DFT results

[DFT (PBEsol)] ZrBi [P4/nmm, tetragonal]: electronic density of states near the Fermi level (within about 0.4 eV) = 0.592 states/eV per atom